DFT results

HSE06 gives V_O plus 2 N replacing 2 neighboring O, near the a-Al2O3/a-InGaZn4O7 heterointerface (at a depth of 0.2 Å in amorphous Al2O3 from interface 1) (remark: one site in one model; shallow levels aren't counted; includes a wider rearrangement of the stack) a stable charge state q at EF = EV (amorphous InGaZn4O7) of 4 e and a stable charge state with the Fermi level at the conduction band minimum of a-InGaZn4O7 of 0.00 e. HSE06-D3//r2SCAN+rVV10 predicts that SiMe3(NMe2) adsorbed on fluorinated monoclinic HfO2(001), with 7.6 bridging F per nm² (coverage 0.95 × 10¹⁴ cm⁻², molecular state) (remark: not checked against measurements; one of several forms of this termination; the surface is metastable, as it has a lower form) has an adsorption energy (negative if bound) of -1.34 eV. LDA gives wurtzite GaN containing 33.3 at.% lanthanum relative to total cations ((0001) layer biaxially strained by 0%, one quasi-random Ga32La16N48 structure, one polar domain) (remark: not checked against measurements) an elastic tensor component C11 of 165 GPa, an elastic tensor component C12 of 95 GPa, an elastic tensor component C13 of 105 GPa, an elastic tensor component C33 of 215 GPa and an elastic tensor component C44 of 33 GPa. PBE0-D3(BJ)//ωB97X-D3(BJ) gives the gas-phase dissociative electron attachment e⁻ + ZnCl2(NMe3) → ZnCl(NMe3)⁻ (as loosely held pieces) + Cl (remark: not checked against measurements) a thermodynamic threshold (T = 0 K) of 3.08 eV. PBE0-D3(BJ)/SMD//B3LYP-D4 predicts that the H3PO4-assisted hydrolysis of the Si–Si bond in the silicon cluster model Si(OH)3-SiH3 in aqueous solution (with 3 extra explicit water molecules and 1 M etchant, via an associative route) (remark: this method missed its lab check) has a largest free energy barrier at 25 °C measured from the reactants or any preceding minimum of 97.7 kJ mol⁻¹ and a log10 k (Eyring, per bond, k in s⁻¹, 25 °C, 1 M etchant) of -4.3. ωB97M-V//ωB97X-D3(BJ) gives gaseous SiHBr (name: bromosilylene) a Si-centred 3p character of the orbital holding the additional electron in the structurally relaxed anion of 91 %, a Br-centred 4p character of the orbital holding the additional electron in the structurally relaxed anion of 7 % and an excess-electron orbital RMS radius (optimised anion) of 2.0 Å. HSE06 gives amorphous Ga2O3 with an O vacancy (remark: a learned potential made the glass; probably too shallow; leaves out levels buried in the valence band) a std. dev. over sites of the occupied defect KS level, charge 0 of 0.37 eV. LAK on r2SCAN geometries gives an In atom (bonded to 5 O; to 6 O without the defect; 3.89 Å from the defect) at interstitial H (charge -1; as H on metal; nearest metals Ga at 1.6 Å, In at 2.0 Å, Ga at 2.9 Å, Ga at 3.1 Å and Ga at 3.1 Å) in low-density a-InGaZnO4 model with ρ = 5.24 g·cm⁻³ (remark: such values missed their lab check, which had only other elements; a learned potential made the glass; usually not the lowest form at this charge) a ¹¹⁵In NMR quadrupolar coupling parameter C_Q of -255 MHz.